The reaction Hf-O + HF → Hf-F + H-O of one molecule with one Hf-O bond in a-HfAl2O5 (at one 2.07 Å bond picked for a low product, with the attacked Hf bonded to 7 O, and the leaving O to 2 Al and 1 Hf at angles of 103° and 104° to the bond, in the product) was studied in r2SCAN+rVV10 (remark: a learned potential made the glass; other bonds change too; the molecule splits at another bond first; the attacked bond doesn't fully break), where its distance between the attacked Hf and the leaving O equals 2.10 angstrom, its distance between the attacked Hf and the F of the molecule equals 1.96 angstrom, its distance between the F of the molecule and the transferred H equals 3.20 angstrom and its leaving O–transferred H separation equals 0.99 angstrom.
The reaction Hf-O + HCl → Hf-Cl + H-O of one molecule with one Hf-O bond in amorphous HfSiO4 (at one 2.11 Å bond picked as typical, with the attacked Hf bonded to 6 O, and the leaving O to 1 Si and 2 Hf at angles of 92° and 135° to the bond, in the product) was studied in r2SCAN+rVV10 (remark: a learned potential made the glass; other bonds change too; the attacked bond doesn't fully break), where its distance between the attacked Hf and the leaving O equals 2.39 angstrom, its distance between the attacked Hf and the Cl of the molecule equals 2.60 angstrom, its distance between the Cl of the molecule and the transferred H equals 1.85 angstrom and its leaving O–transferred H separation equals 1.00 angstrom.